Calculations on the (0001) surface of LaHgGa (P63mc) with DFT-r2SCAN yield a r2SCAN-calculated energy of nondissociative adsorption of CH4 of -0.13 eV.

Calculations on Ru8Al7CoO32 (P-1, triclinic) with DFT-r2SCAN yield a shear modulus G of 113 GPa and a tensile modulus of 292 GPa.

Calculations on inverse spinel dizinc stannate (P4122, tetragonal) with derived from HSE06, and from the study of self-trapping (r2SCAN, with the carrier's self-interaction removed), with any spin-orbit correction yield a computed Eg (incl. any SOC shift) − STH level depth of 2.20 eV.

With DFT-r2SCAN, we obtain for SnSb3 (R-3m, rhombohedral) an E_form of 0.0 eV/atom.